Calculated properties

Compound, Space group, Theory, Remark, Net magnetic moment [μB/atom]
tetragonal MoGaSi2, P4_2/mnm, r2SCAN, -, 0.0
cubic ZnCoF6, Fm-3m, r2SCAN, -, 0.0
orthorhombic Ni3Cu3Te, Amm2, r2SCAN, the magnetic order is undecided, 0.1
Cu2ZnAs2, P42/nmc, r2SCAN+rVV10, -, 0.0
triclinic Ni2In2O5, P-1, r2SCAN+U, -, 0.0
Fe6GeO8, R-3, r2SCAN+U, -, 0.0
triclinic PdHf2O5, P-1, r2SCAN, the magnetic order is undecided, 0.0
V4BeB4, I4/mmm, r2SCAN, -, 0.0
Rb3Ag3Bi2, R-3m, r2SCAN, -, 0.0
MnFeGe2, Imm2, r2SCAN, -, 0.0
cubic Mg2CrO4, Fd-3m, r2SCAN, -, 0.0
trigonal Ca2TeBr2, P-3m1, r2SCAN+rVV10, -, 0.0
triclinic In2NbO3, P1, r2SCAN, -, 0.0
orthorhombic LuIrO4, Cmc2_1, r2SCAN, the magnetic order is undecided, 0.0
orthorhombic TiRu3B2, Pmc2_1, r2SCAN, -, 0.0
LiOsO4, I-4m2, r2SCAN, the magnetic order is undecided, 0.0
monoclinic YInW2N6, P2_1/m, r2SCAN, -, 0.0
monoclinic Co2MnSiO6, P2/c, r2SCAN+U, -, 0.5
trigonal Hg3Cd4Te6I2, P3m1, r2SCAN+rVV10, -, 0.0
tetragonal MgNiFeSnSe4, P4mm, r2SCAN+rVV10, -, 0.0
triclinic Mn4FeCo7Zn8, P1, r2SCAN, -, 1.4
rhombohedral LaMoN3, R3c, r2SCAN, -, 0.0
Cu2RuO6, P21/m, r2SCAN, the magnetic order is undecided, 0.0
monoclinic Cr2Te2O9, C2/c, r2SCAN+rVV10, -, 0.0